[DFT (r2SCAN)] monoclinic Mg3VO4 [P2/c], start: r²SCAN: r²SCAN bandgap before the G₀W₀ correction = 2.17 eV
[a symmetry test for polarity (on r2SCAN+U's structure)] α-MoO3 [Pnma]: ideal switching field = 0 MV/cm
[HSE] hexagonal vanadium(II) sulfide (VS) [P63/mmc]: theoretical minimum direct band gap = 2.76 eV
[r2SCANh] rhombohedral lead(II) titanate (PbTiO3) [R3m]: static dielectric constant κ = 184.4 [lab value: PbTiO3 (tetragonal perovskite, P4mm): static permittivity 200 (298 K)]
[Boltzmann equation in the hybrid HSE06] rhombohedral TlLaS2 [R-3m], temperature: 300: direction-averaged lattice thermal conductivity κ_lat at 300 K from the HSE06 phonon BTE = 1.14 W m-1 K-1, lattice contribution to the thermal conductivity at 300 K, minimized over direction (Boltzmann equation, HSE06 hybrid functional) = 0.57 W m-1 K-1, max/min LTC anisotropy at 300 K (DFT-HSE06 + BTE) = 2.53, HSE06-BTE average phonon linewidth normalized by frequency at 300 K = 6.18 %, relative weight of the Wigner coherence term in κ_lat at 300 K (BTE with the HSE06 hybrid functional) = 7.52 %
[r²SCAN] orthorhombic caesium orthovanadate (Cs3VO4) [Pnma]: theoretical band-gap energy = 4.25 eV
[r²SCAN] monoclinic tantalum oxide tribromide (TaOBr3) [C2/m]: modulus of elasticity in shear = 11 GPa, elastic modulus (E) = 27 GPa
[SCAN] trigonal Li2CaMgP2 [P3m1]: average volume per atom = 17.9 Å3/atom
[r2SCAN+rVV10] trigonal Al2VSe2S2 [P-3m1]: net magnetization = 0.00 μB per atom
[r²SCAN] cubic Ga4SnS4(111) surface [Pa-3]: γ_surf = 0.58 J m-2
[r²SCAN] BaC6F [P63/mmc]: average volume per atom = 11.6 Å3/atom
[r²SCAN] rhombohedral Sr4YN3 [R-3m], spin-orbit: if heavy: electrical resistivity due to phonon scattering at 300 K along the least resistive direction = 4.64 μΩ·cm, resistivity anisotropy ρ_max/ρ_min = 190.86, phonon-limited resistivity at 77 K from the Ziman formula (r2SCAN, including any spin-orbit correction) = 0.88 μΩ·cm, r2SCAN phonon-limited temperature coefficient of resistivity α at 300 K with any correction for spin-orbit coupling = 0.394 % per K, Drude momentum relaxation time of electrons at 300 K in r2SCAN, with any spin-orbit coupling correction included = 120.4 fs, unscreened plasma frequency (r2SCAN, spin-orbit corrected where applicable) = 2.42 eV
[r²SCAN] pyrite-type NiS2 [Pa-3]: phonon mean free path at 50% cumulative lattice thermal conductivity at 300 K (BTE, r2SCAN) = 41.7 nm, Γ_4ph/Γ_total of heat-carrying phonons at 300 K (r2SCAN, BTE) = 7.1 %
[r²SCAN] trigonal Ni2Be3Si(01-11) surface [P3m1], spin-restricted: γ_surf = 1.95 J m-2
[Boltzmann equation in PET-OMat, on a structure that the potential relaxed and DFT didn't] orthorhombic caesium ferrate (Cs2FeO4) [Pnma], temperature: 300: average phonon broadening relative to mode frequency at 300 K from the BTE with a machine-learning force field = 30.89 %
[r²SCAN] tetragonal CaB2C2 [I4/mcm]: net magnetization = 0.00 μB per atom
[r²SCAN] ScTiN2 [R-3m], spin-orbit: if heavy: minimum over directions of the phonon-limited resistivity ρ at 300 K (r2SCAN, with SOC correction if any) = 14.38 μΩ·cm, resistivity anisotropy ρ_max/ρ_min (r2SCAN, with any spin-orbit correction) = 1.06, phonon-limited resistivity at 77 K from the Ziman formula (r2SCAN, including any spin-orbit correction) = 0.72 μΩ·cm, r2SCAN phonon-limited temperature coefficient of resistivity α at 300 K with any correction for spin-orbit coupling = 0.490 % per K, Drude momentum relaxation time of electrons at 300 K in r2SCAN, with any spin-orbit coupling correction included = 9.9 fs, unscreened plasma frequency (r2SCAN, spin-orbit corrected where applicable) = 5.74 eV
[r2SCAN+rVV10] TiTe5 [Cmcm]: bulk modulus B0 = 26 GPa
[HSE] orthorhombic HfTi2O6 [Pbcn]: theoretical minimum direct band gap = 4.92 eV, theoretical band-gap energy (incl. SOC) = 4.90 eV, crystal density = 6.56 g/cm3, energy above the lowest-energy combination of other phases = 21 meV/atom
[PBE0] trigonal Ra2LuTaO6 [P-3m1]: enthalpy of formation = -3.19 eV/atom
[r²SCAN] monoclinic Ca2LaTaO6 [P21], temperature: 300: c-axis lattice thermal conductivity at 300 K from the Boltzmann transport equation with r2SCAN = 2.00 W m-1 K-1
[r²SCAN] orthorhombic Cs4SeCl2 [Cmmm]: enthalpy of formation = -1.76 eV/atom
[DD-r2SCANH with spin-orbit coupling] Sb2S3 [R-3m]: theoretical band-gap energy = 0.73 eV [lab value: Sb2S3 (stibnite, Pnma): band gap 1.72 eV]
[phonons alone in r2SCAN, at 300 K] FeCoAlSi [F-43m], spin-orbit: if heavy: phonon-limited electrical resistivity at 300 K (r2SCAN, including any spin-orbit correction) = 6.30 μΩ·cm, r2SCAN electron mean free path at 300 K, including any spin-orbit correction = 84.8 nm
[r²SCAN] GdB3O6 [C2/c]: crystal density = 4.84 g/cm3, energy above the lowest-energy combination of other phases = 2 meV/atom, cohesion energy = 6.91 eV/atom
[r2SCAN+rVV10, for the best-conducting or the mean polarisation] CuGeAsTe [P21/c] (remark: above a zero of ε1 at 1.62 eV that is too damped to count): ħω_p of the lowest plasmon (most conductive polarisation or polarisation average) = 16.48 eV
[r2SCAN+rVV10] trigonal Be4GeTe5 [P3m1]: crystal density = 5.26 g/cm3, energy above the lowest-energy combination of other phases = 45 meV/atom, cohesion energy = 3.55 eV/atom
[perturbation theory (r2SCAN)] triclinic KAg3Sn4Ge3Si3As12 [P1]: electronic dielectric constant supplied to AMSET = 14.9
[r²SCAN] rhombohedral Cs4Zn7Ga3Sb13 [R3c], temperature: 300: highest principal lattice thermal conductivity (LTC) at 300 K from an r2SCAN phonon BTE calculation = 1.25 W m-1 K-1, Tr(κL)/3 of the isotopically pure material at 300 K (BTE, r2SCAN functional) = 1.25 W m-1 K-1, Γ_4ph/Γ_total of heat-carrying phonons at 300 K (r2SCAN, BTE) = 9.5 %, phonon mean free path at 50% cumulative lattice thermal conductivity at 300 K (BTE, r2SCAN) = 63.4 nm, a-axis lattice thermal conductivity at 300 K (r2SCAN, phonon BTE) = 1.25 W m-1 K-1, b-axis lattice thermal conductivity at 300 K from the Boltzmann transport equation with r2SCAN = 1.25 W m-1 K-1
[r²SCAN] CuMn3Te4 [P-43m]: maximum atomic magnetic moment μ_max = 4.36 Bohr magnetons, volume magnetization μ0M = 0.69 T, spin polarization ratio at the Fermi energy (absolute value) = 100 %, lowest energy among non-FM spin configurations, referenced to FM = 17 meV per magnetic atom
[DFT-LDA] hexagonal neodymium(III) nitride (NdN) [P63mc]: enthalpy of formation = -1.51 eV/atom [lab value: NdN (rock salt, Fm-3m): formation enthalpy -327 kJ/mol, or -1.69 eV/atom]
[GGA-PBEsol] cubic TiNbRu2(211) surface [Fm-3m]: γ_surf = 2.59 J m-2